Computed values

With r²SCAN, we obtain for an In atom (bonded to 5 O; 3.73 Å from the defect) at an O vacancy holding two H (charge +2; as one H on metal and a hydroxyl; the missing O was bonded to 2 In and 1 Ga; nearest metals Ga at 1.8 Å, In at 2.4 Å, Zn at 2.9 Å, In at 3.0 Å and In at 3.7 Å) in amorphous phase of InGaZnO4 (270 K/ps quench) (remark: not checked against measurements; a learned potential made the glass; without the cell's charged background, about 0.2 eV higher per unit of positive charge; with the core hole its sign may differ) an initial-state In 1s binding energy relative to the average for indium in the defect-free film of 0.04 eV and an initial-state In 1s core-level binding energy shift relative to the same atom in the defect-free structure of 0.14 eV.